Simulation summary

[r²SCAN] amorphous In-Ga-Zn oxide (In:Ga:Zn = 4:1:1), O atom (bonded to 2 In and 1 Ga; 3.12 Å from the defect) at an O vacancy holding one H (charge +1; as H on metal; the missing O was bonded to 3 In and 1 Ga; nearest metals In at 2.2 Å, In at 2.2 Å, In at 2.3 Å, Ga at 2.4 Å and In at 3.1 Å) (remark: such values missed their lab check; a learned potential made the glass): C_Q (e²qQ/h) of ¹⁷O = 4.93 MHz, quadrupolar asymmetry parameter ηQ = 0.40